Calculated properties

We ran DFT-PBEsol on the (010) surface of Sc3P (Pnma) (8.3 Å film) and found that its electronic DOS in a window of about ±0.2 eV centered on the Fermi energy is 1.168 states/eV per atom.
When the (10-10) face of VIrGa (P-62m, no. 189) (18.6 Å thick film) is calculated with EV93, the electronic DOS in a window of about ±0.2 eV centered on the Fermi energy is 0.733 states/eV per atom.